Calculations on NbV5Hg2 [P-4m2] with DFT (r2SCAN) (remark: the magnetic order is undecided) yield a largest atomic moment of 1.69 μB, a magnetisation of 0.12 T, a size of the spin polarisation at Fermi level of 6 % and a lead of parallel spins over the best other order of -85 meV per magnetic atom.

With DFT (r2SCAN), we obtain for Fe4N [R-3m] (remark: the magnetic order is undecided) a largest atomic moment of 2.95 μB, a magnetisation of 2.37 T, a size of the spin polarisation at Fermi level of 34 % and a lead of parallel spins over the best other order of 1 meV per magnetic atom. In the lab, Fe4N (Pm-3m) shows a saturation magnetisation of 1.74 T (298 K). In the lab, Fe4N (perovskite type, Pm-3m) shows an ordered moment of 3 μB (for Fe, Fe(e) site).

With hybrid DFT (HSE06), we obtain for CoNiO2 [No. 166] a largest atomic moment of 2.60 μB, a magnetisation of 0.31 T and a lead of parallel spins over the best other order of -83 meV per magnetic atom.

With r²SCAN+rVV10, we obtain for MoBiO3 [No. 227] a largest atomic moment of 1.09 μB, a magnetisation of 0.34 T, a size of the spin polarisation at Fermi level of 91 % and a lead of parallel spins over the best other order of 28 meV per magnetic atom.

With DFT (r2SCAN), we obtain for Co2AcSi2 [No. 139] (remark: the magnetic order is undecided) a largest atomic moment of 0.72 μB, a magnetisation of 0.00 T, a size of the spin polarisation at Fermi level of 0.00 % and a lead of parallel spins over the best other order of -2.8 meV per magnetic atom.

Calculations on Re2BrCl7 [No. 13] with r²SCAN+rVV10 yield a largest atomic moment of 1.27 μB and a magnetisation of 0.00 T.

With DFT (r2SCAN), we obtain for Al4Co2Mn [No. 166] a largest atomic moment of 3.17 μB, a magnetisation of 0.00 T, a size of the spin polarisation at Fermi level of 0.00 % and a lead of parallel spins over the best other order of -16 meV per magnetic atom.

With hybrid DFT (HSE06), we obtain for diiron nickel tetraoxide [No. 24] a largest atomic moment of 4.01 μB, a magnetisation of 0.32 T and a lead of parallel spins over the best other order of -176 meV per magnetic atom. In the lab, NiFe2O4 (inverse spinel, Fd-3m) shows an ordered moment of 4.73 μB (for Fe, octahedral B site, neutron diffraction). In the lab, NiFe2O4 (trevorite, Fd-3m) shows a saturation magnetisation of 0.339 T.

With r²SCAN+U+rVV10, we obtain for SnVO2 [P21/c] (remark: the magnetic order is undecided) a largest atomic moment of 1.48 μB, a magnetisation of 0.00 T, a size of the spin polarisation at Fermi level of 0.00 % and a lead of parallel spins over the best other order of 0.0 meV per magnetic atom.

Calculations on BaCu3PSe5 [P63/mmc] with DFT (r2SCAN) yield a largest atomic moment of 0.19 μB, a magnetisation of 0.01 T, a size of the spin polarisation at Fermi level of 19 % and a lead of parallel spins over the best other order of 10 meV per magnetic atom.

Calculations on TiCr3FeTe6 [No. 146] with DFT (r2SCAN) yield a largest atomic moment of 3.48 μB, a magnetisation of 0.35 T, a size of the spin polarisation at Fermi level of 100 % and a lead of parallel spins over the best other order of -16 meV per magnetic atom.

With r²SCAN+U, we obtain for FeCo3F12 [No. 2] (remark: the magnetic order is undecided) a largest atomic moment of 4.08 μB, a magnetisation of 0.02 T and a lead of parallel spins over the best other order of -121 meV per magnetic atom.

Calculations on VLa2Te5 [No. 55] with r²SCAN+rVV10 yield a largest atomic moment of 2.04 μB, a magnetisation of 0.00 T, a size of the spin polarisation at Fermi level of 0.00 % and a lead of parallel spins over the best other order of -8 meV per magnetic atom.

With r²SCAN+U, we obtain for Mg2VO3 [Pmma] a largest atomic moment of 2.16 μB, a magnetisation of 0.00 T and a lead of parallel spins over the best other order of -307 meV per magnetic atom.

With DFT (r2SCAN), we obtain for LiYFe2Zr2N6 [Cm] a largest atomic moment of 3.30 μB, a magnetisation of 0.00 T and a lead of parallel spins over the best other order of -414 meV per magnetic atom.

With DFT (r2SCAN), we obtain for FeMn [No. 74] a largest atomic moment of 3.54 μB, a magnetisation of 0.00 T, a size of the spin polarisation at Fermi level of 0.00 % and a lead of parallel spins over the best other order of -75 meV per magnetic atom.

With DFT (r2SCAN), we obtain for ZrSc3N [No. 194] (remark: the magnetic order is undecided) a largest atomic moment of 0.49 μB and a lead of parallel spins over the best other order of 0.0 meV per magnetic atom.

Calculations on MoScSbO6 [No. 7] with r²SCAN+rVV10 yield a largest atomic moment of 0.56 μB and a magnetisation of 0.00 T.

With DFT (r2SCAN), we obtain for AuPt2Pd [No. 51] (remark: the magnetic order is undecided) a largest atomic moment of 0.27 μB, a magnetisation of 0.08 T, a size of the spin polarisation at Fermi level of 12 % and a lead of parallel spins over the best other order of 0.0 meV per magnetic atom.

Calculations on Mn3SiSe5 [No. 119] with r²SCAN+rVV10 yield a largest atomic moment of 4.20 μB, a magnetisation of 0.00 T, a size of the spin polarisation at Fermi level of 0.00 % and a lead of parallel spins over the best other order of -16 meV per magnetic atom.

With DFT (r2SCAN), we obtain for Ru2TiO6 [No. 14] a largest atomic moment of 0.91 μB, a magnetisation of 0.00 T and a size of the spin polarisation at Fermi level of 0.00 %.

Calculations on CaYTe2 [P63/mmc] with r²SCAN+rVV10 (remark: the magnetic order is undecided) yield a largest atomic moment of 0.28 μB, a magnetisation of 0.00 T, a size of the spin polarisation at Fermi level of 0.00 % and a lead of parallel spins over the best other order of 0.0 meV per magnetic atom.

Calculations on RuTiTeO7 [No. 14] with r²SCAN+rVV10 yield a largest atomic moment of 1.00 μB and a lead of parallel spins over the best other order of -10 meV per magnetic atom.

With r²SCAN+rVV10, we obtain for AuMnTiP [No. 8] (remark: the magnetic order is undecided) a largest atomic moment of 3.78 μB, a magnetisation of 0.44 T, a size of the spin polarisation at Fermi level of 41 % and a lead of parallel spins over the best other order of -1 meV per magnetic atom.